First-principles data

pristine (001) facet of m-HfO2, surface Hf atom (bonded to 5 O, and to Cl of the adsorbate; 0.9 Å below the adsorbate-free surface's top heavy atom; Hf-O 1.97 to 2.45 Å, Hf-adsorbate Cl 2.76 Å; one of 2 alike) beside reacted Si2Cl6 (split into Cl4Si2 (on O) and 2 × Cl (on Hf)), at a coverage of 0.95/nm²
functional: r²SCAN ΔSCF on r²SCAN+rVV10 geometries
remark: its lab check passed, but had no case like this; the surface is metastable, as it has a lower form; its calibration, in a metal, may not carry over; other products may be lower; less sure for a transition metal in a compound
E_B(Hf 4f7/2) (adsorbate-free surface E_vac = 0, calibrated to one experimental line): 21.81 eV